DFT results

We ran r2SCAN meta-GGA on tetragonal GaIrRhTa (I-4m2) and found that its cell volume per atom is 14.8 Å3/atom. We ran r2SCAN+rVV10 on monoclinic MgGeF6·6H2O (P21/c) and found that its shortest O–H distance is 0.97 Å, its shortest H–F distance is 1.75 Å, its shortest Ge–F distance is 1.80 Å and its shortest Mg–O distance is 2.04 Å. When tetragonal HfZnCu2S4 (I-42m) is calculated with r2SCAN meta-GGA, the cohesive energy E_c including the spin-orbit interaction is 4.32 eV atom⁻¹. When tetragonal Sn2InCa (P4/mmm) is calculated with r2SCAN meta-GGA, the cell volume per atom is 26.3 Å3/atom.